When a complex of a carbon substitutional and a sulfur substitutional in Si-I (charge +1, spin 1/2, about C3v symmetry, nucleus: C with 3 Si at 1.91 Å, part of the defect and with the most spin) is calculated with PBEsol on HSE06 geometries (remark: sensitive to the k-mesh), the net spin on the atom (in its Voronoi cell) is 0.191 electrons.